At the LAK on r2SCAN geometries level, an O atom (bonded to 3 Ga; 3.03 Å from the defect) at an O vacancy with one H 2.5 Å away (charge -1; as H on metal; the missing O was bonded to 2 Ga and 1 Zn; the metals nearest to the vacant site are Ga at 1.4 Å, Zn at 1.6 Å, Ga at 2.9 Å, Ga at 3.4 Å and Zn at 3.4 Å) in amorphous In-Ga-Zn oxide (In:Ga:Zn = 2:3:1) (remark: such values missed their lab check; a learned potential made the glass; metals trap two of the electrons, and in HSE06 such forms are almost never as stable as charge +1) shows a nuclear quadrupole coupling constant C_Q of ¹⁷O of 3.84 MHz.
At the HSE06 on r2SCAN geometries level, an O atom (bonded to 2 In and 1 Ga; to 3 In and 1 Ga without the defect; 2.65 Å from the defect) at an O vacancy holding one H (charge -1; as H on metal; the missing O was bonded to 1 In and 2 Ga; nearest metals In at 1.7 Å, Ga at 1.9 Å, Ga at 2.4 Å, In at 3.2 Å and Ga at 3.4 Å) in amorphous In-Ga-O with In:Ga = 2:1 (remark: such values missed their lab check; a learned potential made the glass; it may ionize in a larger cell; metals trap two of the electrons, and in HSE06 such forms are almost never as stable as charge +1) shows a nuclear quadrupole coupling constant C_Q of ¹⁷O of 5.23 MHz.
According to LAK on r2SCAN geometries, an O atom (bonded to 3 In and 1 Zn; 3.02 Å from the defect) at an O vacancy holding one H (charge -1; as H on metal; the missing O was bonded to 3 In; nearest metals In at 1.8 Å, In at 2.1 Å, In at 2.4 Å, In at 3.4 Å and In at 3.6 Å) in amorphous In-Zn-O with In:Zn = 5:1 (remark: such values missed their lab check; a learned potential made the glass; it may ionize in a larger cell; metals trap two of the electrons, and in HSE06 such forms are almost never as stable as charge +1) has a nuclear quadrupole coupling constant C_Q of ¹⁷O of 1.14 MHz.
At the HSE06 on r2SCAN geometries level, an O atom (bonded to 1 Ga and 2 Zn; 3.36 Å from the defect) at interstitial H (charge -1; as H on metal; nearest metals Zn at 1.7 Å, Zn at 1.8 Å, Zn at 2.9 Å, Zn at 3.0 Å and Ga at 3.1 Å) in amorphous Ga-Zn-O with Ga:Zn = 1:5 (remark: such values missed their lab check; a learned potential made the glass; usually not the lowest form at this charge) shows a nuclear quadrupole coupling constant C_Q of ¹⁷O of 4.35 MHz.
According to r²SCAN, an O atom (bonded to 2 In and 2 Ga; 2.78 Å from the defect) at interstitial H (charge -1; as H on metal; nearest metals Ga at 1.8 Å, In at 2.0 Å, In at 2.7 Å, Ga at 3.2 Å and In at 3.4 Å) in amorphous In-Ga-O with In:Ga = 1:2 (remark: such values missed their lab check; a learned potential made the glass; usually not the lowest form at this charge) has a nuclear quadrupole coupling constant C_Q of ¹⁷O of -1.92 MHz and a quadrupolar asymmetry of 0.74.
According to LAK on r2SCAN geometries, an O atom (bonded to 4 Zn; 3.65 Å from the defect) at an O vacancy with one H 3.9 Å away (charge -1; as H on metal; the missing O was bonded to 1 In and 3 Zn; the metals nearest to the vacant site are In at 1.7 Å, Zn at 1.8 Å, In at 2.4 Å, In at 2.5 Å and Zn at 3.2 Å) in amorphous In-Zn oxide (In:Zn = 1:2) (remark: such values missed their lab check; a learned potential made the glass; it may ionize in a larger cell; metals trap two of the electrons, and in HSE06 such forms are almost never as stable as charge +1; includes a lasting rearrangement of the glass) has a nuclear quadrupole coupling constant C_Q of ¹⁷O of 1.41 MHz.
At the r²SCAN level, an O atom (bonded to 3 Ga; 2.72 Å from the defect) at interstitial H (charge -1; as a hydroxyl; nearest metals Ga at 2.4 Å, Ga at 2.5 Å, Ga at 2.6 Å, Ga at 3.0 Å and In at 3.1 Å) in a-In–Ga–Zn–O with cation ratio In:Ga:Zn = 1:4:1 (remark: such values missed their lab check; a learned potential made the glass; metals trap two of the electrons, and in HSE06 such forms are almost never as stable as charge +1) shows a nuclear quadrupole coupling constant C_Q of ¹⁷O of 6.12 MHz and a quadrupolar asymmetry of 0.24.
According to r²SCAN, an O atom (bonded to 3 In; 1.73 Å from the defect) at interstitial H (charge -1; as a hydroxyl; nearest metals Zn at 2.4 Å, In at 2.8 Å, In at 2.9 Å, In at 3.0 Å and In at 3.1 Å) in amorphous In-Zn oxide (In:Zn = 2:1) (remark: such values missed their lab check; a learned potential made the glass; metals trap two of the electrons, and in HSE06 such forms are almost never as stable as charge +1; the sign means little, as η is near 1) has a nuclear quadrupole coupling constant C_Q of ¹⁷O of 2.15 MHz and a quadrupolar asymmetry of 0.91.